DFT results

ZnAl2GeN4 (Cmc21)
functional: DFT-r2SCAN
crystal density: 4.74 g/cm3
cohesive energy: 4.93 eV/atom